uncovered (110) face of molybdenum, surface Mo atom (bonded to 10 Mo, and to 2 C and Mo of the adsorbate; 0.1 Å above the adsorbate-free surface's top heavy atom) beside intact adsorbed Mo(CO)6, adsorbed at a surface density of 0.89 × 10¹⁴ per cm² / r²SCAN on r²SCAN+rVV10 geometries (remark: partly dissociated, with a bond stretched by over 18%) / Bader charge of Mo (ground state) 0.47 e / Bader charge of Mo (with the core hole, counting its charge) 0.00 e